DFT results

| crystal | symmetry | system | method | remark | ⁷³Ge quadrupolar coupling constant [MHz] | Voronoi atomic spin population ρ [electrons] |
|---|---|---|---|---|---|---|
| alpha-quartz GeO2 | P3121 | vacancy of O next to interstitial H, charge 0, spin 1/2, about C1 symmetry, nucleus: Ge with 3 O at 1.79 to 1.81 Å, with the most spin | PBEsol on HSE06 geometries | this charge is never the stable one | 28.5 | 0.337 |